DFT results

Cl substituting for Si at the coincidence interface of tetragonal WSi2(110) with N-terminated TiN(111), one solute atom per 0.71 nm², matched at 4:9 surface cells, rotated by 0.2°, TiN strained by 1.2% and 0.4%
functional: RPBE
remark: the same calculation in r2SCAN missed its lab check; an idealized interface, with no sites tried inside the TiN
Rice-Wang embrittlement energy per solute atom, signed negative for embrittlers and positive for cohesion enhancers, solute ending up on the WSi2 fracture surface: -3.76 eV

S substituting for Si at the coincidence interface of tetragonal MoSi2(110) with two sheets of graphene, one solute atom per 0.71 nm², matched at 4:13 surface cells, rotated by 13.9°, graphene strained by 2.1% and 1.8%
functional: rev-vdW-DF2
remark: the same calculation in r2SCAN missed its lab check; an idealized interface, with no sites tried inside the graphene
Rice-Wang embrittlement energy per solute atom, signed negative for embrittlers and positive for cohesion enhancers, solute ending up on the MoSi2 fracture surface: -0.58 eV

Mn substituting for Rh at the Σ3 (112)[1-10] symmetric tilt grain boundary in RhAl with the CsCl structure, 0.87 nm² per solute atom
functional: DFT (PBEsol)
remark: not checked against measurements
Rice-Wang change in cleavage work per impurity atom (negative when embrittling), impurity at its minimum-energy site on either cleaved surface: -0.50 eV

interstitial F at the Σ7 (321)[-111] symmetric tilt grain boundary in CsCl-type RuAl, 1.00 nm² per solute atom
functional: r2SCAN meta-GGA
remark: not checked against measurements; the host has moments that may be an artifact
ΔW_sep per solute atom (Rice-Wang), as-cleaved solute site, negative for embrittlement: -2.41 eV
solute-induced change in work of separation, without solute migration to a more stable surface site: -0.39 J m⁻²
free-surface segregation energy from an interstitial site in bulk RuAl (negative if bound), solute left where the cleavage finds it: -4.60 eV

Cu(111)/Si-terminated 3C-SiC(111) coincidence interface containing Pd, solute coverage 1 atom per 0.72 nm², 13:9 coincidence cell, 13.9° rotation, SiC strained -1.4% and -1.4%
functional: RPBE
remark: the same calculation in r2SCAN missed its lab check; an idealized interface, with no sites tried inside the SiC; the conductor would break within itself first; includes a transfer of charge that parted faces wouldn't have
Rice-Wang embrittlement energy per solute atom, signed negative for embrittlers and positive for cohesion enhancers, solute ending up on the SiC fracture surface: -0.44 eV

substitutional S on the Al sublattice at the Σ7 (321)/[-111] STGB in CsCl-type NiAl, 0.92 nm² per solute atom
functional: r2SCAN meta-GGA
remark: not checked against measurements
Rice-Wang change in cleavage work per impurity atom (negative when embrittling), impurity at its minimum-energy site on either cleaved surface: -1.84 eV
change in work of separation per area, solute in the most favourable surface site on either side of the fracture: -0.32 J m⁻²
fracture-surface segregation energy, lowest over the sites of both surfaces, relative to substitutional solute in bulk NiAl (negative = attractive): -3.08 eV

B substituting for Si at the Σ11 (113)[1-10] symmetric tilt grain boundary in fluorite CoSi2, one solute atom per 0.94 nm²
functional: r2SCAN meta-GGA
remark: not checked against measurements; the fracture surfaces are metastable; the host has moments that may be an artifact
ΔW_sep per solute atom (Rice-Wang), as-cleaved solute site, negative for embrittlement: 0.63 eV
solute-induced change in work of separation, without solute migration to a more stable surface site: 0.11 J m⁻²
ΔE_seg,surf vs substitutional site in bulk CoSi2, as-cleaved solute position, negative if bound: -0.62 eV

C substituting for Si at the coincidence interface of tetragonal MoSi2(110) with Si-terminated 3C-SiC(111), solute coverage 1 atom per 0.71 nm², 4:9 coincidence cell, 0.1° rotation, SiC strained -2% and -2.3%
functional: r2SCAN meta-GGA
remark: this method missed its lab check; an idealized interface, with no sites tried inside the SiC; a lower, rearranged form isn't counted; may not be fully relaxed; includes a transfer of charge that parted faces wouldn't have
Rice-Wang embrittlement energy per solute atom, signed negative for embrittlers and positive for cohesion enhancers, solute ending up on the SiC fracture surface: 0.22 eV
solute-induced change in the work of separation per unit area, with the solute left on the SiC fracture surface: 0.05 J m⁻²

O solute at the Σ17 (530)[001] symmetrical tilt GB in bcc Mo, 0.87 nm² per solute atom
functional: RPBE
remark: only its sign in r2SCAN was checked against measurements
Rice-Wang change in cleavage work per impurity atom (negative when embrittling), impurity at its minimum-energy site on either cleaved surface: -2.44 eV

Al at the coincidence interface of Cu(111) with Mo(110), one solute atom per 1.11 nm², matched at 10:8 surface cells, rotated by 5.3°, Mo strained by 0.3% and -1.7%
functional: RPBE
remark: the same calculation in r2SCAN missed its lab check; an idealized interface, with no sites tried inside the Mo; the conductor would break within itself first
Rice-Wang strengthening energy per solute atom (positive = strengthening, negative = embrittling), solute remaining on the Cu surface: 0.20 eV

Si at the coincidence interface of Ru(0001) with Si-terminated 3C-SiC(111), one solute atom per 0.76 nm², matched at 4:3 surface cells, rotated by 30°, SiC strained by 1.4% and 1.4%
functional: DFT (PBEsol)
remark: the same calculation in r2SCAN missed its lab check; an idealized interface, with no sites tried inside the SiC; includes a transfer of charge that parted faces wouldn't have
Rice-Wang embrittlement energy per solute atom, signed negative for embrittlers and positive for cohesion enhancers, solute ending up on the SiC fracture surface: -0.35 eV

Mo substituting for Sc at the Σ5 (310)[001] symmetric tilt grain boundary in L12 Al3Sc, one solute atom per 1.06 nm²
functional: r2SCAN meta-GGA
remark: not checked against measurements
Rice-Wang change in cleavage work per impurity atom (negative when embrittling), impurity at its minimum-energy site on either cleaved surface: 0.12 eV
change in work of separation per area, solute in the most favourable surface site on either side of the fracture: 0.02 J m⁻²
fracture-surface segregation energy, lowest over the sites of both surfaces, relative to substitutional solute in bulk Al3Sc (negative = attractive): -0.61 eV

H at the Σ3 (112)[1-10] symmetric tilt grain boundary in fcc Ir, one solute atom per 0.72 nm²
functional: r2SCAN meta-GGA
remark: only its sign was checked against measurements
Rice-Wang change in cleavage work per impurity atom (negative when embrittling), impurity at its minimum-energy site on either cleaved surface: -1.20 eV
change in work of separation per area, solute in the most favourable surface site on either side of the fracture: -0.27 J m⁻²

Ti at the coincidence interface of Ru(0001) with Ti(0001), 1.01 nm² of interface per solute atom, supercell with 16:13 surface cells, rotation angle 13.9°, in-plane strains in Ti of 2.2% and 2.2%
functional: DFT (PBEsol)
remark: the same calculation in r2SCAN missed its lab check; an idealized interface, with no sites tried inside the Ti; the conductor would break within itself first
Rice-Wang strengthening energy per solute atom (positive = strengthening, negative = embrittling), solute remaining on the Ti surface: 2.13 eV

interstitial H at the RuAl(110)/Ta-terminated WC-type TaN(0001) interface, solute coverage 1 atom per 1.51 nm², 6:10 coincidence cell, 24.7° rotation, TaN strained 1.6% and -0.5%
functional: r2SCAN meta-GGA
remark: this method missed its lab check; an idealized interface, with no sites tried inside the TaN; its electronic state is unsure; the host has moments that may be an artifact; the conductor would break within itself first
Rice-Wang embrittlement energy per solute atom, signed negative for embrittlers and positive for cohesion enhancers, solute ending up on the TaN fracture surface: -1.40 eV
solute-induced change in the work of separation per unit area, with the solute left on the TaN fracture surface: -0.15 J m⁻²

H at the coincidence interface of Ru(0001) with bcc Ta(110), one solute atom per 0.76 nm², matched at 6:5 surface cells, rotated by 19.5°, Ta strained by 0.2% and -1.8%
functional: DFT (PBEsol)
remark: the same calculation in r2SCAN missed its lab check; an idealized interface, with no sites tried inside the Ta; the conductor would break within itself first
Rice-Wang strengthening energy per solute atom (positive = strengthening, negative = embrittling), solute remaining on the Ru surface: -0.39 eV

N at the Cu Σ11 (332) symmetric tilt GB with [1-10] tilt axis (fcc), 1.20 nm² per solute atom
functional: r2SCAN meta-GGA
remark: only its sign was checked against measurements
Rice-Wang change in cleavage work per impurity atom (negative when embrittling), impurity at its minimum-energy site on either cleaved surface: -0.33 eV
change in work of separation per area, solute in the most favourable surface site on either side of the fracture: -0.04 J m⁻²

aluminum substituted for silicon at the (011) twin boundary in MnP-structured NiSi, 0.66 nm² per solute atom
functional: RPBE
remark: not checked against measurements
Rice-Wang change in cleavage work per impurity atom (negative when embrittling), impurity at its minimum-energy site on either cleaved surface: 0.06 eV

Ti at the coincidence interface of Rh(111) with Ta-terminated WC-type TaN(0001), one solute atom per 1.00 nm², matched at 16:13 surface cells, rotated by 13.9°, TaN strained by 1.5% and 1.5%
functional: RPBE
remark: the same calculation in r2SCAN missed its lab check; an idealized interface, with no sites tried inside the TaN; the conductor would break within itself first
Rice-Wang strengthening energy per solute atom (positive = strengthening, negative = embrittling), solute remaining on the Rh surface: -0.43 eV

P incorporated on the Si sublattice where Si-terminated CoSi2(111) meets Ta-terminated WC-type TaN(0001) in a coincidence lattice, solute coverage 1 atom per 0.86 nm², 7:12 coincidence cell, 10.9° rotation, TaN strained -2.2% and -2.2%
functional: RPBE
remark: the same calculation in r2SCAN missed its lab check; an idealized interface, with no sites tried inside the TaN; the conductor would break within itself first
Rice-Wang embrittlement energy per solute atom, signed negative for embrittlers and positive for cohesion enhancers, solute ending up on the TaN fracture surface: -0.68 eV

Ru substituting for Si at the (131) twin boundary in C54 TiSi2, one solute atom per 0.73 nm², with a the shortest axis and c the longest
functional: RPBE
remark: not checked against measurements
ΔW_sep per solute atom (Rice-Wang), as-cleaved solute site, negative for embrittlement: 0.53 eV

Mg at the Rh Σ11 (113) symmetric tilt GB with [1-10] tilt axis (fcc), 0.84 nm² per solute atom
functional: DFT (PBEsol)
remark: only its sign in r2SCAN was checked against measurements
ΔW_sep per solute atom (Rice-Wang), as-cleaved solute site, negative for embrittlement: -0.84 eV

S at the coincidence interface of Mo(110) with N-terminated TiN(111), one solute atom per 0.98 nm², matched at 14:13 surface cells, rotated by 0.8°, TiN strained by 0.2% and -2.7%
functional: DFT (PBEsol)
remark: the same calculation in r2SCAN missed its lab check; an idealized interface, with no sites tried inside the TiN; the fracture surfaces are metastable
Rice-Wang embrittlement energy per solute atom, signed negative for embrittlers and positive for cohesion enhancers, solute ending up on the TiN fracture surface: -1.32 eV

F_i at the t-WSi2(110)/3C-SiC(111) CSL interface (Si-terminated SiC), solute coverage 1 atom per 0.71 nm², 4:9 coincidence cell, 0.2° rotation, SiC strained -1.7% and -2.5%
functional: RPBE
remark: the same calculation in r2SCAN missed its lab check; an idealized interface, with no sites tried inside the SiC
Rice-Wang embrittlement energy per solute atom, signed negative for embrittlers and positive for cohesion enhancers, solute ending up on the WSi2 fracture surface: -2.53 eV